First-principles data

Crystal  Symmetry  Functional  Sommerfeld coefficient γ in r2SCAN [mJ/(mol K²)]
Th2Pb  I4/mmm  r²SCAN with the coupling to phonons  6.85
Th2RhAu  P21/m  r²SCAN with the coupling to phonons  11.27
Ca2AlSiH2  R3m  r²SCAN with the coupling to phonons  3.32
RaBa  Pm-3m  r²SCAN with the coupling to phonons  6.13
CoBe2Si  I4/mmm  r²SCAN with the coupling to phonons  7.04
Nb6AlTe  F4132  r²SCAN with the coupling to phonons  35.23
TiNb2  C2/m  r²SCAN with the coupling to phonons  18.82
MoH2  Fm-3m  r²SCAN with the coupling to phonons  5.36
TiNb4Cu  P4/nmm  r²SCAN with the coupling to phonons  36.87
CaTi2N3  Immm  r²SCAN with the coupling to phonons  7.67
ScTiMo2C4  P-3m1  r²SCAN with the coupling to phonons  27.15
Pt4Zn3Ge5  P-43m  r²SCAN with the coupling to phonons  19.71
Nb4CoBe  P4/mcc  r²SCAN with the coupling to phonons  33.64
HfPdAs  P-62m  r²SCAN with the coupling to phonons  6.33
Ba3SrPb3Si  Imm2  r²SCAN with the coupling to phonons  6.27
Y2P  R-3m  r²SCAN with the coupling to phonons  9.32